Simulation summary

1. RbHf4B2BiSe2 (P63/mmc): r²SCAN+rVV10 mass density 9.78 g/cm^3, energy relative to the most stable decomposition products 86 meV/atom, cohesive energy E_c 5.79 eV/atom, density of states at the Fermi level 0.17 per eV per atom
2. Pb₁₅RhS₃₂ (P1): HSE06 hybrid DFT mass density 6.14 g/cm^3, energy relative to the most stable decomposition products 84 meV/atom
3. Co₂BeSi (Fm3̄m): DFT (PBEsol) mass density 6.89 g/cm^3, energy relative to the most stable decomposition products -43 meV/atom, density of states at the Fermi level 0.34 per eV per atom
4. NaCr₄Tc(CO)₂₀(C₂HNF₂)₃(CN)F₂ (P1): r²SCAN+rVV10 mass density 2.17 g/cm^3, cohesive energy E_c 5.45 eV/atom
5. YFe₂O₅ (Pmmn): r²SCAN+U mass density 4.73 g/cm^3, energy relative to the most stable decomposition products 145 meV/atom
6. Mg₆ZnAlSbTe₇ (Pma2): r²SCAN+rVV10 mass density 4.05 g/cm^3, energy relative to the most stable decomposition products 25 meV/atom, cohesive energy E_c 3.13 eV/atom
7. Ta₂B₂C (R3̄m): r2SCAN meta-GGA mass density 13.26 g/cm^3, energy relative to the most stable decomposition products 45 meV/atom, cohesive energy E_c 7.87 eV/atom, density of states at the Fermi level 0.28 per eV per atom
8. β-stannous selenide: r²SCAN+rVV10 mass density 6.18 g/cm^3, energy relative to the most stable decomposition products 19 meV/atom, cohesive energy E_c 3.52 eV/atom; vs observed: SnSe (Pnma): cohesive energy = 619 kJ/mol (heats of formation); SnSe (orthorhombic, Pnma): density = 6.179 g/cm³ (300 K)
9. Cd4O(PO4)2 (P21/c): r2SCAN meta-GGA mass density 5.44 g/cm^3, energy relative to the most stable decomposition products 29 meV/atom, cohesive energy E_c 4.35 eV/atom
10. W₃Sn (P4/nmm): r2SCAN meta-GGA mass density 15.12 g/cm^3, cohesive energy E_c 6.54 eV/atom, density of states at the Fermi level 0.72 per eV per atom
11. Rb₂GdScO₄ (Pc): r2SCAN meta-GGA mass density 4.30 g/cm^3, energy relative to the most stable decomposition products 81 meV/atom, cohesive energy E_c 5.43 eV/atom
12. La₄PdCu₂Si₃HCl (R3m): r2SCAN meta-GGA mass density 5.91 g/cm^3, energy relative to the most stable decomposition products 16 meV/atom, cohesive energy E_c 4.75 eV/atom, density of states at the Fermi level 0.22 per eV per atom
13. Mg₃Cu₂ (P4₁32): r2SCAN meta-GGA mass density 4.04 g/cm^3, energy relative to the most stable decomposition products 59 meV/atom, cohesive energy E_c 2.63 eV/atom, density of states at the Fermi level 0.26 per eV per atom
14. Rb₂Hf₄Zr₂C₃O₆ (P2₁/c): r2SCAN meta-GGA mass density 7.73 g/cm^3, energy relative to the most stable decomposition products 52 meV/atom, cohesive energy E_c 6.93 eV/atom, density of states at the Fermi level 0.16 per eV per atom
15. CaPd₅Te₂ (I4/mmm): DFT (PBEsol) mass density 8.76 g/cm^3, energy relative to the most stable decomposition products 266 meV/atom, density of states at the Fermi level 0.64 per eV per atom
16. Li₄B₄C₄H (Cm): r2SCAN meta-GGA mass density 2.10 g/cm^3, cohesive energy E_c 5.24 eV/atom
17. InHf2GeTe2 (P-3m1): r²SCAN+rVV10 mass density 8.69 g/cm^3, energy relative to the most stable decomposition products 57 meV/atom, cohesive energy E_c 4.86 eV/atom, density of states at the Fermi level 0.28 per eV per atom
18. RbVN2 (Pbca): r²SCAN+rVV10 mass density 4.08 g/cm^3, energy relative to the most stable decomposition products -177 meV/atom, cohesive energy E_c 4.83 eV/atom
19. thallium(I) tellurite (P1̄): r2SCAN meta-GGA mass density 7.46 g/cm^3, energy relative to the most stable decomposition products 26 meV/atom, cohesive energy E_c 3.45 eV/atom
20. TbLu₃Br₆ (P2/m): r²SCAN+rVV10 mass density 6.76 g/cm^3, energy relative to the most stable decomposition products 20 meV/atom
21. Ho₂MgGeO₆ (Pca2₁): HSE06 hybrid DFT mass density 7.07 g/cm^3, energy relative to the most stable decomposition products 43 meV/atom
22. tantalum monosulfide (P6̄m2): DFT (PBEsol) mass density 11.79 g/cm^3, energy relative to the most stable decomposition products 140 meV/atom, density of states at the Fermi level 0.59 per eV per atom; vs observed: TaS (phase not stated): density = 9.2 g/cm³
23. Hf6Pb4B3 (R-3m): r2SCAN meta-GGA mass density 12.28 g/cm^3, energy relative to the most stable decomposition products 32 meV/atom, cohesive energy E_c 5.72 eV/atom, density of states at the Fermi level 0.25 per eV per atom
24. cupric telluride (P3m1): r2SCAN meta-GGA mass density 6.56 g/cm^3, energy relative to the most stable decomposition products 29 meV/atom, cohesive energy E_c 3.14 eV/atom, density of states at the Fermi level 0.51 per eV per atom; vs observed: CuTe (Pmmn): cohesive energy = 578 kJ/mol (heats of formation); CuTe (orthorhombic, Pmmn): density = 7.09 g/cm³ (298 K)